DFT results

SmCu2Ge2 (I4/mmm, no. 139); DFT-r2SCAN; incompressibility 110 GPa
Cu3HfTe4 (P-43m), (100) surface; DFT-r2SCAN; electron work function 5.0 eV
SnIn$_{2}$Te (I-42d), Cr replacing In; the study of a defect (r2SCAN+rVV10, against HSE06's band edges); formation energy of the defect with the Fermi level at mid-gap, under growth conditions that favour it 1.32 eV
alpha-BiLi; DFT-r2SCAN; total magnetic moment per atom 0.0 μB per atom
GaZnAgS$_{3}$ (I-42d); r2SCAN+rVV10; D$_{calc}$ 4.57 g cm⁻³; formation energy ΔE$_{cp}$ relative to the most competing phases 17 meV/atom; atomisation energy per atom 3.57 eV/atom
ScPdZn (P-62m); DFT-r2SCAN; atomic volume 17 A^3/atom
Ga$_{5}$Rh$_{6}$Fe (Cmmm); DFT-r2SCAN; maximum atomic magnetic moment μ$_{max}$ 3.38 μ_B; J$_{s}$ 0.00 T; Fermi-level spin polarization magnitude 0.00 %; magnetic energy difference ΔE = E$_{other}$ − E$_{FM}$ (lowest-energy other order) -28 meV per magnetic atom
bromellite (BeO); an optimally tuned hybrid (PBE-based); min. direct gap minus E$_{g}$ (optimally tuned hybrid DFT) 0.00 eV; optimally tuned α$_{SR}$ 36.6 %; Wannier function spread (tuning orbital) 0.81 Å²